Sr<sub>3</sub>PN (Cm) by BLYP => hole mass (harmonic mean over directions) 1.059 m_e
CdHg<sub>3</sub>Se<sub>3</sub>Te (R3m) by HSE12+SOC (remark: doubtful: the gap is so narrow that the bands may be inverted) => hole mass (harmonic mean over directions) 0.067 m_e
Be2CdHgSe4 (I-4) by HLE17 => hole mass (harmonic mean over directions) 0.532 m_e
LiBa<sub>2</sub>AgAs<sub>2</sub> (P-6m2) by OFR2 => hole mass (harmonic mean over directions) 0.129 m_e
Mg<sub>2</sub>TaN<sub>3</sub> (C2/c) by optB86b-vdW => hole mass (harmonic mean over directions) 0.604 m_e
SrLaAgSe<sub>3</sub> (C2/m) by PBEsol => hole mass (harmonic mean over directions) 0.326 m_e, shear modulus (Hill average) 23.16 GPa, Young's modulus (Hill average) 60.01 GPa, Poisson's ratio (Hill average) 0.296, longitudinal speed of sound in a polycrystal 3.688 km/s, transverse speed of sound in a polycrystal 1.986 km/s
YScN2 (C2/m) by r2SCAN => hole mass (harmonic mean over directions) 0.382 m_e
CsTlTiF<sub>6</sub> (P312) by r2SCAN (remark: doubtful) => hole mass (harmonic mean over directions) 5.094 m_e
Ga<sub>2</sub>B<sub>2</sub>As<sub>3</sub>Sb (R3m) by r2SCAN (remark: doubtful: the gap is so narrow that the bands may be inverted) => hole mass (harmonic mean over directions) 0.151 m_e
Cs2ThPbSeS3 (Pm) by PBEsol (remark: doubtful) => hole mass (harmonic mean over directions) 0.509 m_e
NaCd<sub>2</sub>AlS<sub>4</sub> (I-42m) by PBEsol => hole mass (harmonic mean over directions) 0.798 m_e, shear modulus (Hill average) 15.36 GPa, Young's modulus (Hill average) 41.85 GPa, elastic constant C11 75.96 GPa, elastic constant C12 45.81 GPa
ZnGa<sub>2</sub>O<sub>4</sub> (Imma) by PBEsol (remark: doubtful) => hole mass (harmonic mean over directions) 1.665 m_e
BaHOI (P63mc) by r2SCAN+D3(BJ) => hole mass (harmonic mean over directions) 1.162 m_e
K<sub>2</sub>HgPbO<sub>4</sub> (P2/m) by r2SCAN => hole mass (harmonic mean over directions) 1.387 m_e
Hf<sub>2</sub>TaIrO<sub>8</sub> (Cmm2) by r2SCAN => hole mass (harmonic mean over directions) 1.839 m_e
MgAu2S4 (I41/a) by optPBE-vdW => hole mass (harmonic mean over directions) 1.114 m_e